First-principles data

crystal, symmetry, case, theory, remark, result
Mo, Im-3m, "randomly placed Cl atoms on Mo sites, 3.0 per 100 lattice sites, atoms at rest, averaged over directions", r2SCAN + Kubo-Greenwood on PBEsol geometries, -, ρ_res 29.5 μΩ-cm; specific residual resistivity of the defects ρ_0/c 9.8 μΩ cm per % of sites
a-In-Ga-O (cation ratio In:Ga = 1:5), -, "Ga atom (with a share of the trapped electrons; neighbours O at 1.90, 1.90 and 1.94 Å; nearest metal Ga at 2.65 Å; 1.55 Å from the defect) at an O vacancy (charge 0; the missing O was bonded to 3 Ga; nearest metals Ga at 1.5 Å, Ga at 1.6 Å, Ga at 2.1 Å, Ga at 3.3 Å and Ga at 3.4 Å)", r²SCAN, a learned potential made the glass, "change in atomic-sphere s occupancy Δn_s (same atom, with the defect minus without) 0.10"